Simulation summary

compound & space group & case & theory & remark & ⁹Be nuclear quadrupolar coupling constant C$_{Q}$ [MHz] & asymmetry of the EFG tensor \\
\hline
h-boron nitride & No. 194 & nearest-neighbor $\mathrm{V_{N}}$–$\mathrm{Be_{B}}$ pair, at the measured lattice, charge +1, spin 1/2, about Cs symmetry, nucleus: Be with 3 N at 1.56 to 1.92 Å, part of the defect, 3.0 Å from the atom with the most spin & HSE & this charge is never the stable one; the sign means little, as η is near 1 & -2.31 & 0.99 \\